Calculated properties

rutile HfO₂, ε_biax = -1.5% in the (001) plane
functional: HSE06@PBE
computed electronic band gap: 5.81 eV
measured: unstrained HfO2 (amorphous): band gap = 5.7 eV (electron energy loss spectroscopy)